When the reaction [C2H3O2]* + Ta(NMe2)5 → NMe2* + [C2H3O2]Ta(NMe2)4 (Ta(NMe2)5 = pentakis(dimethylamido)tantalum) at a full inhibitor layer of acetic acid (bound by AcOH + OH* → C2H3O2* + H2O; 3.4 per nm²) on a-SiO2 with a surface OH coverage of 4.1 per nm² (1.45 nm² cell, gas at 10 Pa) is calculated with transition-state theory on HSE06-D3(BJ)//r2SCAN+rVV10 (remark: not checked against measurements; from a constrained structure, not a true saddle; one patch of a glass that a learned potential made; the slab has a lower form; with estimated vibrations), the log10 of the rate constant of the reaction from the adsorbed state in s⁻¹ (250 °C) is -9.4.
We ran r2SCAN+rVV10 on a free-standing (100) film of 8 cation layers cut from rock salt (Fm-3m) GaN (bare) (remark: not checked against measurements) and found that its surface stress along the cell's 2.98 Å edge (positive if tensile) is 4.14 N/m, its surface stress perpendicular to the cell's 2.98 Å edge (positive if tensile) is 4.14 N/m and its magnitude of the shear surface stress along the cell's 2.98 Å edge is 0.00 N/m.
When aqueous [RuF3(OH)(H2O)2] (octahedral, triplet) is calculated with ωB97M-V/SMD//B3LYP-D4 with 12 explicit outer waters, the total intrinsic atomic orbital charge on the outer waters is 0.23 e.
We ran PBEsol ΔSCF on r2SCAN geometries on nitrogen-site phosphorus in beta-Si3N4 (charge 0, on the N site with 3 Si at 1.73 to 1.74 Å, atom: N with 3 Si at 1.75 Å, 4.8 Å from the defect) (remark: such values missed their lab check) and found that its core-level N 1s binding-energy shift (relative to the same site in the perfect crystal) is 0.19 eV and its core-level N 1s binding-energy shift (relative to the mean over N's sites in the perfect crystal) is 0.28 eV.
When oxygen-site carbon in beta-Ga2O3 in C2/m (in its lowest form at each charge) is calculated with DD-r2SCAN (remark: not checked against measurements), the transition level above valence band (+4/0) is 2.91 eV, the pressure coefficient of the transition level's height above the valence band (+4/0) is -6 meV/GPa and the pressure coefficient of the transition level's depth below the conduction band (+4/0) is 51 meV/GPa.
When the ZrN/Al0.67Sc0.33N/ZrN stack in short circuit ((0001)-oriented wurtzite film, N-terminated (111) electrodes) (8 cation planes thick, ordered alloy with zigzag chains of the rarer cation, rock-salt ZrN strained to fit the film, abrupt single-domain model) is calculated with LDA on r2SCAN+rVV10 geometries (remark: not checked against measurements; an electrode reconstructed), the out-of-plane electric field in the film (negative if it opposes the polarization) is -4.1 MV/cm.
We ran rev-vdW-DF2 on the B2 adsorbate on the Ni/Si-terminated NiSi(111) facet (remark: this method missed its lab check) and found that its formation energy (against BH3(g) and H2(g)) is -1.26 eV.
We ran DFT-r2SCAN on Ta in Im-3m (under a constant hydrostatic tension of 2 GPa, in tension along [111], other stresses relaxed, stress and strain counted from the hydrostatic state) (remark: the structure may change to another form before the highest stress; past the first instability in r2SCAN) and found that its strain enthalpy (at 20% tensile strain) is 252.1 meV/atom, its strain enthalpy (at 22.5% tensile strain) is 307.1 meV/atom, its strain enthalpy (at 25% tensile strain) is 366.1 meV/atom, its strain enthalpy (at 27.5% tensile strain) is 428.9 meV/atom, its strain enthalpy (at 30% tensile strain) is 494.8 meV/atom and its strain enthalpy (at 32.5% tensile strain) is 562.7 meV/atom.
We ran r2SCAN+rVV10 on the reaction Si-O + H2O → Si-OH + H-O of one molecule with one Si-O bond in OSG (SiCOH) with one methyl group per Si atom (modeled as Si22C22O33H66) (at one 1.63 Å bond picked as typical, with the attacked Si bonded to 3 O and 1 C, and the leaving O to 2 Si at an angle of 148° to the bond, in the product) (remark: the glass is a bond-switching model) and found that its distance from the attacked Si to the leaving O is 3.28 Å, its distance from the attacked Si to the molecule's O is 1.63 Å, its distance from the molecule's O to the transferred H is 3.08 Å and its distance from the leaving O to the transferred H is 0.97 Å.
When the reaction Hf-O + H2O → Hf-OH + H-O of one molecule with one Hf-O bond in vitreous HfAl2O5 (at one 2.23 Å bond picked as typical, with the attacked Hf bonded to 5 O, and the leaving O to 1 Al and 2 Hf at angles of 100° and 140° to the bond, before the molecule comes) is calculated with r2SCAN+rVV10 (remark: a learned potential made the glass), the Bader charge of the attacked Hf is 2.63 e and the Bader charge of the leaving O is -1.48 e.
We ran DFT-r2SCAN on silicon-site carbon in HfSi2 in Cmcm (the 4c Si site whose nearest neighbor is Si at 2.58 Å) (remark: not checked against measurements) and found that its formation energy relative to that of C's most stable site (extreme Hf-rich limit, where a native defect costs no energy) is 1.29 eV, its formation energy relative to that of C's most stable site (extreme Si-rich limit, where a native defect costs no energy) is 2.25 eV and its formation energy relative to that of C's most stable site (chemical potentials midway between their two extremes) is 1.29 eV.
When the (010) facet of polar orthorhombic HfO2 (space group Pca21) (polar axis c, with water at a chemical potential of -1.0 eV from a free molecule's energy at 0 K, lowest termination found) is calculated with r2SCAN+rVV10 (remark: not checked against measurements), the water coverage is 7.6 H2O per nm².
We ran ωB97M-V//PBE0-D3(BJ) on the gas-phase reaction ZnMe2 + HF → ZnMeF + CH4 (remark: not checked against measurements; the barrier from the reactants' complex may be much higher) and found that its activation enthalpy at 298 K (one step, from separated reactants) is 35.5 kJ/mol, its Gibbs energy of activation at 298 K and 1 bar (one step, from separated reactants) is 71 kJ/mol, its Gibbs energy of activation at 500 K and 1 bar (one step, from separated reactants) is 97 kJ/mol and its Gibbs energy of activation at 700 K and 1 bar (one step, from separated reactants) is 122 kJ/mol.
When the reaction Ge2H6(g) → GeH3* + GeH3* (dissociative adsorption; GeH3 goes to the Ge atom and GeH3 to the Si atom) at two neighbouring rebonded atoms at a step's foot (bare Si and bare Ge) on otherwise hydrogen-covered silicon (001)-(2×1) surface with SB steps in the rebonded configuration (4.73 nm² cell) is calculated with r2SCAN+rVV10 (remark: not checked against measurements; other bonds change too; the product isn't quite the equation's), the reaction energy (from the separated reactants to the product) is -1.18 eV.
When a Ga atom (bonded to 4 O; 3.86 Å from the defect) at an O vacancy (charge +2; the missing O was bonded to 1 In, 1 Ga and 1 Zn; nearest metals Ga at 1.8 Å, Zn at 1.8 Å, In at 2.2 Å, Zn at 2.8 Å and Zn at 3.3 Å) in amorphous InGaZnO4 of low density (5.53 g/cm³) is calculated with DFT-r2SCAN (remark: not checked against measurements; a learned potential made the glass; without the cell's charged background, about 0.2 eV higher per unit of positive charge; with the core hole its sign may differ), the initial-state Ga 1s binding-energy shift (relative to its element's mean in the defect-free film) is 0.07 eV and the initial-state Ga 1s binding-energy shift (relative to the same atom without the defect) is 0.07 eV.
When niobium-site ruthenium in Nb2N in P-31m is calculated with optB86b-vdW on r2SCAN geometries (remark: not checked against measurements), the solution energy (against bulk Ru and bulk Nb) is 2.10 eV.